Simulation summary

crystal	symmetry	case	method	remark	result
BN	F-43m	Fe_i center, net charge +1, 1 unpaired e⁻, 1E20 defects/cc, free-carrier scattering omitted	r2SCAN + T-matrix and Boltzmann transport	this method missed its lab check on dopants that give free carriers; the defect's scattering is probably a little low; leaves out scattering by the defect's spin or reorientation; rough, as an atom is too loosely held to be harmonic	mode-averaged phonon-defect scattering rate at 3 THz with only the interatomic force constants (IFCs) perturbed 700 ns⁻¹; mode-averaged phonon-defect scattering rate at 4 THz with only the interatomic force constants (IFCs) perturbed 69 ns⁻¹; mode-averaged phonon-defect scattering rate at 6 THz with only the interatomic force constants (IFCs) perturbed 380 ns⁻¹; mode-averaged phonon-defect scattering rate at 8 THz with only the interatomic force constants (IFCs) perturbed 360 ns⁻¹; mode-averaged phonon-defect scattering rate at 12 THz with only the interatomic force constants (IFCs) perturbed 280 ns⁻¹; mode-averaged phonon-defect scattering rate at 16 THz with only the interatomic force constants (IFCs) perturbed 180 ns⁻¹
GaInZnO4	R3m	Ta_In center, modeled as ordered, q = +2 defects at 1E20/cm³, no phonon scattering by electrons or holes	HSE06 (partly with r2SCAN force constants) + T-matrix and Boltzmann transport	the same calculation in r2SCAN missed its lab check on dopants that give free carriers; the defect's scattering is probably a little low; the real, disordered material conducts heat much less well	mode-averaged phonon-defect scattering rate at 1 THz with only the interatomic force constants (IFCs) perturbed 0.24 ns⁻¹; mode-averaged phonon-defect scattering rate at 1.5 THz with only the interatomic force constants (IFCs) perturbed 1.6 ns⁻¹; mode-averaged phonon-defect scattering rate at 2 THz with only the interatomic force constants (IFCs) perturbed 29 ns⁻¹
zinc-blende GeSi	F-43m	Mg on Si's site, ordered model, neutral, 2 unpaired electrons, 1e20 defects/cm³	r2SCAN + T-matrix and Boltzmann transport	this method missed its lab check; leaves out scattering by the defect's spin or reorientation; the change in the bonds probably reaches beyond the atoms calculated; rough, as its electronic state depends on the k-points; the real, disordered material conducts heat much less well; sensitive to a small gap between the defect's levels	mode-averaged phonon-defect scattering rate at 0.5 THz with only the interatomic force constants (IFCs) perturbed 0.048 ns⁻¹; mode-averaged phonon-defect scattering rate at 1 THz with only the interatomic force constants (IFCs) perturbed 0.86 ns⁻¹; mode-averaged phonon-defect scattering rate at 1.5 THz with only the interatomic force constants (IFCs) perturbed 6.2 ns⁻¹; mode-averaged phonon-defect scattering rate at 2 THz with only the interatomic force constants (IFCs) perturbed 120 ns⁻¹; mode-averaged phonon-defect scattering rate at 3 THz with only the interatomic force constants (IFCs) perturbed 100 ns⁻¹; mode-averaged phonon-defect scattering rate at 4 THz with only the interatomic force constants (IFCs) perturbed 83 ns⁻¹
wurtzite ZnO	P63mc	Mn_Zn center, 1 × 10^20 defects per cm^3, each with charge +1 and 4 unpaired electrons, no phonon scattering by free carriers	PBEsol (partly with r2SCAN force constants) + T-matrix and Boltzmann transport	the same calculation in r2SCAN missed its lab check on dopants that give free carriers; the defect's scattering is probably a little low; leaves out scattering by the defect's spin or reorientation; from a small supercell, whose images affect the defect strongly; sensitive to a small gap between the defect's levels	mode-averaged phonon-defect scattering rate at 1.5 THz with only the interatomic force constants (IFCs) perturbed 7.3 ns⁻¹; mode-averaged phonon-defect scattering rate at 2 THz with only the interatomic force constants (IFCs) perturbed 47 ns⁻¹; mode-averaged phonon-defect scattering rate at 3 THz with only the interatomic force constants (IFCs) perturbed 28 ns⁻¹; mode-averaged phonon-defect scattering rate at 4 THz with only the interatomic force constants (IFCs) perturbed 27 ns⁻¹
zinc-blende InAs	-	Pb_In center, q = +1, n_def = 1 × 10²⁰ cm⁻³, no scattering by free carriers	r2SCAN + T-matrix and Boltzmann transport	this method missed its lab check on dopants that give free carriers; the defect's scattering is probably a little low; the host's gap nearly or wholly closes in this functional	mode-averaged phonon-defect scattering rate at 0.5 THz with only the interatomic force constants (IFCs) perturbed 0.0049 ns⁻¹; mode-averaged phonon-defect scattering rate at 1 THz with only the interatomic force constants (IFCs) perturbed 0.16 ns⁻¹; mode-averaged phonon-defect scattering rate at 1.5 THz with only the interatomic force constants (IFCs) perturbed 9.4 ns⁻¹; mode-averaged phonon-defect scattering rate at 2 THz with only the interatomic force constants (IFCs) perturbed 4.8 ns⁻¹
zinc-blende AlP	-	Ni_i center, defect conc. 1E20/cm³, charge 0	r2SCAN + T-matrix and Boltzmann transport	this method missed its lab check; rough, as an atom is too loosely held to be harmonic	mode-averaged phonon-defect scattering rate at 1 THz with only the interatomic force constants (IFCs) perturbed 0.024 ns⁻¹; mode-averaged phonon-defect scattering rate at 1.5 THz with only the interatomic force constants (IFCs) perturbed 0.18 ns⁻¹; mode-averaged phonon-defect scattering rate at 2 THz with only the interatomic force constants (IFCs) perturbed 0.94 ns⁻¹; mode-averaged phonon-defect scattering rate at 3 THz with only the interatomic force constants (IFCs) perturbed 67 ns⁻¹; mode-averaged phonon-defect scattering rate at 4 THz with only the interatomic force constants (IFCs) perturbed 110 ns⁻¹; mode-averaged phonon-defect scattering rate at 6 THz with only the interatomic force constants (IFCs) perturbed 56 ns⁻¹
ZB InP	-	Cr_In center, neutral charge state, spin moment 3 μB, defect density 1×10²⁰ cm⁻³	HSE06 (partly with r2SCAN force constants) + T-matrix and Boltzmann transport	the same calculation in r2SCAN missed its lab check; leaves out scattering by the defect's spin or reorientation; rough, as its electronic state depends on the k-points; rough, as an atom is too loosely held to be harmonic	mode-averaged phonon-defect scattering rate at 0.5 THz with only the interatomic force constants (IFCs) perturbed 45 ns⁻¹; mode-averaged phonon-defect scattering rate at 1 THz with only the interatomic force constants (IFCs) perturbed 210 ns⁻¹; mode-averaged phonon-defect scattering rate at 1.5 THz with only the interatomic force constants (IFCs) perturbed 51 ns⁻¹; mode-averaged phonon-defect scattering rate at 2 THz with only the interatomic force constants (IFCs) perturbed 37 ns⁻¹; mode-averaged phonon-defect scattering rate at 3 THz with only the interatomic force constants (IFCs) perturbed 21 ns⁻¹
wurtzite AlN	-	Ni_i center, net charge +1, 1 unpaired e⁻, 1E20 defects/cc, free-carrier scattering omitted	HSE06 (partly with r2SCAN force constants) + T-matrix and Boltzmann transport	the same calculation in r2SCAN missed its lab check on dopants that give free carriers; the defect's scattering is probably a little low; leaves out scattering by the defect's spin or reorientation	mode-averaged phonon-defect scattering rate at 2 THz with only the interatomic force constants (IFCs) perturbed 3.1 ns⁻¹; mode-averaged phonon-defect scattering rate at 3 THz with only the interatomic force constants (IFCs) perturbed 26 ns⁻¹; mode-averaged phonon-defect scattering rate at 4 THz with only the interatomic force constants (IFCs) perturbed 110 ns⁻¹; mode-averaged phonon-defect scattering rate at 6 THz with only the interatomic force constants (IFCs) perturbed 89 ns⁻¹; mode-averaged phonon-defect scattering rate at 8 THz with only the interatomic force constants (IFCs) perturbed 120 ns⁻¹; mode-averaged phonon-defect scattering rate at 12 THz with only the interatomic force constants (IFCs) perturbed 140 ns⁻¹